Computed values

Sc2InAlN4 in No. 99 was studied in MACE-MPA-0 (machine-learned potential) (remark: without LO-TO splitting), where its ω_max(Γ) equals 698 cm⁻¹.